At the HSE06 level, iron on the aluminum site (Fe(Al)) in corundum (alumina) (charge +1, spin 1, about C1 symmetry, nucleus: Fe with 6 O at 1.84 to 1.92 Å, part of the defect and with the most spin) (remark: transition-metal guests' couplings missed their lab check; the orbital term is left out, and may be large) shows a ⁵⁷Fe hyperfine principal value of smallest magnitude of 11.2 MHz, a ⁵⁷Fe hyperfine coupling constant A_2 (principal values A_1, A_2, A_3 in order of magnitude) of -26.4 MHz, a largest-magnitude principal value of the ⁵⁷Fe hyperfine tensor of -28.2 MHz and a core-polarization contribution to the ⁵⁷Fe isotropic hyperfine coupling constant of -34.0 MHz.